## nickel silicide (NiSi2) in Fm-3m, (110)-plane biaxial strain: +2.25%, cell clamped out of plane
GGA-PBEsol results
lowest zone-centre optic mode frequency (negative when imaginary): 274.1 cm⁻¹

## 8H-SiC in P63mc, +3% uniaxial strain along [0001]
GGA-PBEsol results
lowest zone-centre optic mode frequency (negative when imaginary): 107.9 cm⁻¹
average lattice thermal conductivity at 300 K: 281.9 W/m-K
in-plane (⊥ c) lattice thermal conductivity at 300 K: 316.8 W/m-K
lattice thermal conductivity parallel to c (300 K): 212.0 W/m-K
κl,avg (300 K, no isotope scattering): 316.2 W/m-K
measured: unstrained SiC (4H, P63mc): thermal conductivity 345 W/(m K) (single crystal, along c, 300 K, semi-insulating); unstrained SiC (phase not stated): thermal conductivity 4.9 W/(cm K) (substrate); unstrained SiC (α, P63mc): thermal conductivity 490 W/(m K) (in the basal plane)

## strontium calcium silicide (SrCaSi) in P42/mmc
GGA-PBEsol results
lowest zone-centre optic mode frequency (negative when imaginary): 51.29 cm⁻¹

## Au2InGaS4 in I-4, on the lattice of Ag2InGaS4
MACE-MPA-0 (machine-learned potential) results
lowest zone-centre optic mode frequency (negative when imaginary): -29.78 cm⁻¹

## MnRuNiAl intermetallic in F-43m, +0.75% [001] uniaxial strain
r²SCAN results
lowest zone-centre optic mode frequency (negative when imaginary): 208.7 cm⁻¹

## SrPbSn2O6 in R3, -0.8% uniaxial strain along [0001]
r²SCAN results
lowest zone-centre optic mode frequency (negative when imaginary): 92.13 cm⁻¹
one-third of the trace of the high-frequency dielectric tensor: 4.291
long-wavelength refractive index n∞ averaged over polarisation directions: 2.071
refractive index difference ne − no: -0.025

## As2BaHfO8 in C2/m, at 4 GPa
r²SCAN results
lowest zone-centre optic mode frequency (negative when imaginary): 43.14 cm⁻¹
one-third of the trace of the high-frequency dielectric tensor: 3.176
long-wavelength refractive index n∞ averaged over polarisation directions: 1.782

## copper aluminum tin selenide (CuAlSnSe4) in I-4, biaxial ε∥ = +2%, (001) plane
r²SCAN results
lowest zone-centre optic mode frequency (negative when imaginary): 65.85 cm⁻¹

## Ag3PO4 in I-42m
HSE results
lowest zone-centre optic mode frequency (negative when imaginary): 24.69 cm⁻¹

## Al2O7Si2 in C2/m
r²SCAN results
remark: doubtful: two programs disagree under PBEsol
lowest zone-centre optic mode frequency (negative when imaginary): 62.61 cm⁻¹

## ScIrGa intermetallic in P-6m2
GGA-PBEsol results
lowest zone-centre optic mode frequency (negative when imaginary): 93.26 cm⁻¹

## TiSi2-type Ge2Ti, biaxial ε∥ = -2%, (100) plane
LDA results
lowest zone-centre optic mode frequency (negative when imaginary): 89.94 cm⁻¹